Computed values

Sc/V co-substituted Pca2₁ HfO2 (Sc on 9.38% of cation sites, V on 9.38% of cation sites), unstressed, one Hf26Sc3V3O64 SQS, uniform polarization inversion, polar → tetragonal → reversed polar
functional: PBEsol
remark: the same calculation in r2SCAN+rVV10 missed its lab check; the tetragonal structure is distorted; real films switch at far lower fields
intrinsic coercive field from the path's steepest slope (forward): 35.5 MV/cm
intrinsic coercive field from the path's steepest slope (backward): 30.1 MV/cm

w-GaN:Gd with Gd at 33.3% of cation sites, +2% biaxially strained (0001) film, disorder represented by a single Ga32Gd16N48 SQS, concerted polarization flip through the flat-layered hexagonal structure
functional: r2SCAN
remark: the same calculation in r2SCAN+rVV10 missed its lab check; real films switch at far lower fields
intrinsic coercive field from the path's steepest slope (forward): 25.5 MV/cm
intrinsic coercive field from the path's steepest slope (backward): 26.1 MV/cm

Be/Si co-substituted wurtzite AlN with cation-site fractions of 8.33% Be and 8.33% Si, zero external stress, single Al40Be4Si4N48 SQS cell, concerted ferroelectric switching via layered hexagonal geometry
functional: r2SCAN+rVV10
remark: this method missed its lab check; real films switch at far lower fields
intrinsic coercive field from the path's steepest slope (forward): 30.5 MV/cm
intrinsic coercive field from the path's steepest slope (backward): 31.2 MV/cm

vacancy-compensated Y-doped Pca2₁ HfO2, Y on 6.25% of cation sites and vacancies on 1.56% of O sites, (001) film with εxx = εyy = -2% in the film plane, one Hf30Y2O63 SQS supercell, homogeneous reversal via space group Pbcm, O atoms traversing the cation planes
functional: r2SCAN+rVV10
remark: this method missed its lab check; real films switch at far lower fields
intrinsic coercive field from the path's steepest slope (forward): 21.2 MV/cm
intrinsic coercive field from the path's steepest slope (backward): 21.3 MV/cm

Mg/Ti co-substituted wurtzite GaN with cation-site fractions of 16.7% Mg and 16.7% Ti, +2% biaxially strained (0001) film, disorder represented by a single Ga32Mg8Ti8N48 SQS, concerted polarization flip through the flat-layered hexagonal structure
functional: r2SCAN+rVV10
remark: this method missed its lab check; real films switch at far lower fields
intrinsic coercive field from the path's steepest slope (forward): 21.3 MV/cm
intrinsic coercive field from the path's steepest slope (backward): 21.4 MV/cm

vacancy-compensated Ca-doped Pca2₁ Hf0.5Zr0.5O2, Ca on 6.25% of cation sites and vacancies on 3.12% of O sites, (111) film with εxx = εyy = +2% in the film plane, one Hf15Zr15Ca2O62 SQS supercell, homogeneous reversal via space group Pbcm, O atoms traversing the cation planes
functional: r2SCAN
remark: the same calculation in r2SCAN+rVV10 missed its lab check; real films switch at far lower fields
intrinsic coercive field from the path's steepest slope (forward): 18.8 MV/cm
intrinsic coercive field from the path's steepest slope (backward): 18.3 MV/cm

vacancy-compensated La-doped Pca2₁ ZrO2, La on 6.25% of cation sites and vacancies on 1.56% of O sites, (001) film with εxx = εyy = -3% in the film plane, one Zr30La2O63 SQS supercell, homogeneous reversal via space group Pbcm, O atoms traversing the cation planes
functional: PBEsol
remark: the same calculation in r2SCAN+rVV10 missed its lab check; real films switch at far lower fields
intrinsic coercive field from the path's steepest slope (forward): 18.9 MV/cm
intrinsic coercive field from the path's steepest slope (backward): 17.0 MV/cm

polar orthorhombic (Pca21) HfO2 with Y on 12.5% of the cation sites, Ti on 6.25% of the cation sites and compensating vacancies on 3.12% of the O sites, stress-free, one quasi-random Hf26Y4Ti2O62 cell, uniform polarization reversal with oxygen crossing the cation planes, through Pbcm
functional: PBEsol
remark: the same calculation in r2SCAN+rVV10 missed its lab check; the polar phase is strongly distorted; real films switch at far lower fields
intrinsic coercive field from the path's steepest slope (forward): 16.8 MV/cm
intrinsic coercive field from the path's steepest slope (backward): 25.3 MV/cm

polar orthorhombic (Pca21) HfO2 with Sc on 6.25% of the cation sites and compensating vacancies on 1.56% of the O sites, (111) film at +2% biaxial strain, one quasi-random Hf30Sc2O63 cell, uniform polarization reversal with oxygen crossing the cation planes, through Pbcm
functional: r2SCAN+rVV10
remark: this method missed its lab check; real films switch at far lower fields
intrinsic coercive field from the path's steepest slope (forward): 19.4 MV/cm
intrinsic coercive field from the path's steepest slope (backward): 19.0 MV/cm

Ca/Ti co-substituted wurtzite GaN with cation-site fractions of 16.7% Ca and 16.7% Ti, +2% biaxially strained (0001) film, disorder represented by a single Ga32Ca8Ti8N48 SQS, concerted polarization flip through the flat-layered hexagonal structure
functional: LDA
remark: the same calculation in r2SCAN+rVV10 missed its lab check; real films switch at far lower fields
intrinsic coercive field from the path's steepest slope (forward): 22.1 MV/cm
intrinsic coercive field from the path's steepest slope (backward): 21.7 MV/cm

polar orthorhombic (Pca21) HfO2 with La on 6.25% of the cation sites and Ta on 6.25% of the cation sites, (001) film at 0% biaxial strain, one quasi-random Hf28La2Ta2O64 cell, uniform polarization reversal through the tetragonal structure
functional: PBEsol
remark: the same calculation in r2SCAN+rVV10 missed its lab check; the tetragonal structure is distorted; real films switch at far lower fields
intrinsic coercive field from the path's steepest slope (forward): 12.8 MV/cm
intrinsic coercive field from the path's steepest slope (backward): 14.4 MV/cm

Zn/Hf co-substituted wurtzite Al0.67Sc0.33N with cation-site fractions of 8.33% Zn and 8.33% Hf, zero external stress, single Al24Sc16Hf4Zn4N48 SQS cell, concerted ferroelectric switching via layered hexagonal geometry
functional: r2SCAN+rVV10
remark: this method missed its lab check; real films switch at far lower fields
intrinsic coercive field from the path's steepest slope (forward): 7.2 MV/cm
intrinsic coercive field from the path's steepest slope (backward): 6.3 MV/cm

Ba/W co-substituted Pca2₁ ZrO2 (Ba on 3.12% of cation sites, W on 3.12% of cation sites), unstressed, one Zr30BaWO64 SQS, uniform polarization inversion, polar → tetragonal → reversed polar
functional: r2SCAN
remark: the same calculation in r2SCAN+rVV10 missed its lab check; real films switch at far lower fields
intrinsic coercive field from the path's steepest slope (forward): 6.3 MV/cm
intrinsic coercive field from the path's steepest slope (backward): 6.9 MV/cm

Ca/Hf co-substituted wurtzite AlN with cation-site fractions of 16.7% Ca and 16.7% Hf, 0% biaxially strained (0001) film, disorder represented by a single Al32Ca8Hf8N48 SQS, concerted polarization flip through the flat-layered hexagonal structure
functional: r2SCAN+rVV10
remark: this method missed its lab check; real films switch at far lower fields
intrinsic coercive field from the path's steepest slope (forward): 27.7 MV/cm
intrinsic coercive field from the path's steepest slope (backward): 27.8 MV/cm

wurtzite GaN with Zn on 16.7% of the cation sites and Si on 16.7% of the cation sites, (0001) film at +2% biaxial strain, one quasi-random Ga32Zn8Si8N48 cell, uniform polarization reversal through the layered hexagonal structure
functional: LDA
remark: the same calculation in r2SCAN+rVV10 missed its lab check; real films switch at far lower fields
intrinsic coercive field from the path's steepest slope (forward): 39.4 MV/cm
intrinsic coercive field from the path's steepest slope (backward): 39.4 MV/cm

ferroelectric orthorhombic (Pca2_1) Hf0.5Zr0.5O2 with 1.56% uncompensated oxygen vacancies (per O site), (111) epitaxial film, biaxial strain of 0%, alloy modelled by one Hf16Zr16O63 SQS, spatially uniform switching via a tetragonal structure
functional: LDA
remark: the same calculation in r2SCAN+rVV10 missed its lab check; real films switch at far lower fields
intrinsic coercive field from the path's steepest slope (forward): 14.7 MV/cm
intrinsic coercive field from the path's steepest slope (backward): 14.6 MV/cm